DFT results

According to LDA (VWN), B31 NiSi ([010] axis strained uniaxially by -1%) has an electronic DOS in a window of about ±0.2 eV centered on the Fermi energy of 0.260 states/eV per atom.

At the r2SCAN level, SnBaS$_2$ (P2$_1$/c) shows a frequency of the lowest Γ-point optical mode (negative values denote imaginary frequencies) of 25.41 1/cm, an average high-frequency dielectric constant of 6.279 and a n$_{avg}$ (long-wavelength limit, mean over directions) of 2.506.

According to PBE, FeMnGe$_2$ (P2$_1$) ([100] axis strained uniaxially by -1.6%) has an electronic DOS in a window of about ±0.2 eV centered on the Fermi energy of 0.701 states/eV per atom, a spin polarization P close to the Fermi level of -64.88 %, a max. atomic spin moment m$_s$ of 1.958 μ_B, an energy relative to the unstrained structure of 2.275 meV/atom and a longitudinal stress in uniaxial tension (+) or compression (−) of -3.588 GPa.

According to LAK, Cu (6 GPa) has an electronic DOS in a window of about ±0.2 eV centered on the Fermi energy of 0.284 states/eV per atom and a Fermi velocity averaged over the Fermi surface of 11.55 10⁵ m/s.